Simulation summary

ScRhCoSi2 in F222 was studied in SevenNet-0 (machine-learned potential), where its S-wave velocity of the polycrystalline material equals 2.769 km/s and its θD^el equals 379.0 K. Within hybrid DFT (HSE06), Sr2AuIn in Amm2 is found to have a S-wave velocity of the polycrystalline material of 1.446 km/s and a θD^el of 149.7 K. Pd4AgAu2 in C2 (ordered, space group C2) was studied in PET-OMat-S (machine-learned potential), where its S-wave velocity of the polycrystalline material equals 1.621 km/s and its θD^el equals 214.9 K. Within DFT (r2SCAN), Mn2Fe5Zn in I4/mmm (remark: doubtful: it relaxed to a cell whose proportions differ from the given one's by over 8%) is found to have a S-wave velocity of the polycrystalline material of 2.771 km/s and a θD^el of 395.8 K. Within PET-MAD-S 1.6 (machine-learned potential), HfZn3AlGa2 in P1 is found to have a S-wave velocity of the polycrystalline material of 2.579 km/s and a θD^el of 326.9 K. Within SevenNet-0 (machine-learned potential), NaTbO2 in Imma is found to have a S-wave velocity of the polycrystalline material of 3.098 km/s and a θD^el of 427.2 K. Within DFT (r2SCAN), IrNi3Cu2 in P-3m1 is found to have a S-wave velocity of the polycrystalline material of 2.662 km/s and a θD^el of 392.5 K. Within DFT (PBEsol), CeCo2Al3 in P6/mmm is found to have a S-wave velocity of the polycrystalline material of 3.178 km/s and a θD^el of 423.0 K. Within DFT (PBEsol), ScMnGe in P-62m is found to have a S-wave velocity of the polycrystalline material of 3.558 km/s and a θD^el of 468.8 K. MnRu5Ga4 in P4/mmm was studied in DFT (r2SCAN), where its S-wave velocity of the polycrystalline material equals 3.276 km/s and its θD^el equals 457.2 K. Within DFT (r2SCAN), FeIn3 in P4_2/mnm (same cell size and shape as RuIn3) is found to have a S-wave velocity of the polycrystalline material of 1.837 km/s and a θD^el of 215.8 K. Within PET-OMAD-S (machine-learned potential), Pb4SSe2Te in Imma (ordered, space group Imma, 62% unlike pairs) is found to have a S-wave velocity of the polycrystalline material of 1.655 km/s and a θD^el of 178.7 K. Within DFT (r2SCAN), Mg10N4SeS3 in P1 is found to have a S-wave velocity of the polycrystalline material of 3.962 km/s and a θD^el of 531.4 K. Within hybrid DFT (HSE06), TiWAl10 in P312 is found to have a S-wave velocity of the polycrystalline material of 4.135 km/s and a θD^el of 545.7 K. Within DFT (r2SCAN), ScPdGa in P6_3/mmc is found to have a S-wave velocity of the polycrystalline material of 2.666 km/s and a θD^el of 344.5 K. MgZn2HgSe4 in Ama2 was studied in PET-OMAD-S (machine-learned potential), where its S-wave velocity of the polycrystalline material equals 1.878 km/s and its θD^el equals 215.4 K. Within DFT (r2SCAN), Cr3Pt5 in P4/mmm (same cell size and shape as V3Pt5) is found to have a S-wave velocity of the polycrystalline material of 2.419 km/s and a θD^el of 331.9 K. GdPdSn in P-62m was studied in DFT (r2SCAN), where its S-wave velocity of the polycrystalline material equals 2.234 km/s and its θD^el equals 264.6 K. Within MACE-MPA-0 (machine-learned potential), MoSi3C4 in Fmm2 (ordered, space group Amm2) is found to have a S-wave velocity of the polycrystalline material of 4.559 km/s and a θD^el of 673.7 K. SrLa2Al2Ge4 in P1 (ordered, space group P1) was studied in PET-MAD-S 1.6 (machine-learned potential), where its S-wave velocity of the polycrystalline material equals 2.309 km/s and its θD^el equals 267.1 K. Zr2SeS in Ama2 was studied in PET-OMat-S (machine-learned potential), where its S-wave velocity of the polycrystalline material equals 1.963 km/s and its θD^el equals 243.1 K. Li4NiN2 in Immm was studied in DFT (PBEsol) (remark: not the ground state), where its S-wave velocity of the polycrystalline material equals 3.469 km/s and its θD^el equals 501.2 K. LaLuP2 in Imma was studied in MACE-MPA-0 (machine-learned potential), where its S-wave velocity of the polycrystalline material equals 2.900 km/s and its θD^el equals 330.0 K. Within DFT (r2SCAN), K2NiCoH6 in P-3m1 is found to have a S-wave velocity of the polycrystalline material of 2.622 km/s and a θD^el of 375.5 K.